We ran r²SCAN+rVV10 on a Cl atom (bonded to Ti, and to Co of the surface; one of 2 alike) of intact adsorbed TiCl4 on pristine cobalt (0001) substrate (coverage 1.19 per nm²) and found that its bond distance R(Cl–Ti) is 2.37 Å, its d(Cl–Co_surf) is 2.42 Å and its height above the topmost non-hydrogen atom of the adsorbate-free surface is 2.5 Å.

We ran r²SCAN+rVV10 on a Cl atom (bonded to Ti, and to Ti of the surface; accepting an H bond from O; one of 2 alike) of intact adsorbed TiCl4 on hydroxylated anatase TiO2(001) surface (4.7 terminal OH/nm²) (coverage 0.78 per nm²) (remark: the real surface's full reconstruction is left out; a bond of the surface opens) and found that its bond distance R(Cl–Ti) is 2.36 Å, its d(Cl–Ti_surf) is 2.62 Å, its H···acceptor distance of the hydrogen bond accepted from O is 2.51 Å and its height above the topmost non-hydrogen atom of the adsorbate-free surface is 0.9 Å.